Simulation summary

With PBE0-D3(BJ)//ωB97X-D3(BJ), we obtain for electron ionization of gaseous SF with loss of a neutral fluorine atom to leave S⁺ + 2e⁻ (remark: not checked against measurements) a thermochemical threshold energy at 0 K of 14.03 eV.